orthorhombic distrontium silicide was studied in r²SCAN, where its total magnetic moment per atom equals 0.0 Bohr magnetons per atom. tin telluride [#198] was studied in HSEsol, where its total magnetic moment per atom equals 0.0 Bohr magnetons per atom. R-phase bismuth ferrite was studied in r²SCANh, where its total magnetic moment per atom equals 0.0 Bohr magnetons per atom. Measurements on BiFeO3 (perovskite) find a saturation moment per atom of 0.01 μB (in a saturating field, 5 K, weak ferromagnetism of canted antiferromagnet, epitaxial film, SQUID magnetometry). NaSnAs [R3m] was studied in HSE06+D3, where its total magnetic moment per atom equals 0.0 Bohr magnetons per atom. Within r²SCAN+rVV10, Bi2O3F [Pn-3m] is found to have a total magnetic moment per atom of 0.1 Bohr magnetons per atom. Ba2AuP [Fm-3m] was studied in HSE06, where its total magnetic moment per atom equals 0.0 Bohr magnetons per atom. Within r²SCAN+U, nickel dioxide [#62] is found to have a total magnetic moment per atom of 0.0 Bohr magnetons per atom. ThBeAs2 [#14] was studied in r²SCAN, where its total magnetic moment per atom equals 0.0 Bohr magnetons per atom. Ti3Ta3N7 [#146] was studied in r²SCAN, where its total magnetic moment per atom equals 0.0 Bohr magnetons per atom. Ag3Sn [Pm-3m] was studied in r²SCAN+rVV10, where its total magnetic moment per atom equals 0.0 Bohr magnetons per atom. Cu5AgBe3B [#99] was studied in r²SCAN, where its total magnetic moment per atom equals 0.0 Bohr magnetons per atom. platinum diphosphide [#166] was studied in r²SCAN+D4, where its total magnetic moment per atom equals 0.0 Bohr magnetons per atom. MgB2C [#38] was studied in r²SCAN, where its total magnetic moment per atom equals 0.0 Bohr magnetons per atom. Within HSE06, Tl2TaNbO6 [Imma] is found to have a total magnetic moment per atom of 0.0 Bohr magnetons per atom. Cu3HfTa3O11 [C2/c] was studied in r²SCAN+U, where its total magnetic moment per atom equals 0.0 Bohr magnetons per atom. Within vdW-DF-cx, CaYTe2 [#164] is found to have a total magnetic moment per atom of 0.0 Bohr magnetons per atom.